Computed values

Within r2SCAN+rVV10, a surface O atom (bonded to Hf, and to Hf of the adsorbate; level with the adsorbate-free surface's top heavy atom) beside the adsorbed product of the step O-Hf(NMe2)3* + H2O → O-Hf(NMe2)2(OH)* + HNMe2 (earlier: Hf(NMe2)4 binds at O-H and loses NMe2 as HNMe2) on amorphous HfO2 with 6.7 OH per nm² (coverage 0.84 per nm²) (remark: one small patch, and a learned potential made the glass; the product may have lower forms) is found to have a length of the O–Hf bond of 2.04 Å and an O–Hf(ads) bond length of 1.89 Å.